First-principles data

NdPt2Ge2 (I4/mmm) | DFT (r2SCAN) | unscreened plasma energy of free electrons: 5.24 eV | least unscreened plasma energy over polarisations: 4.76 eV | lowest plasmon: 14.67 eV | plasmonic quality −ε1/ε2 at 633 nm: 0.19 | sunlight absorbed by an opaque piece: 41 % | daylight through a 10 nm film: 41 %